Computed values

We ran SevenNet-0 (machine-learned potential) on Sc$_{2}$CuO [R3m] ((0001)-plane biaxial strain: +1.5%) (remark: without LO-TO splitting) and found that its highest Γ-point phonon frequency is 349 cm⁻¹.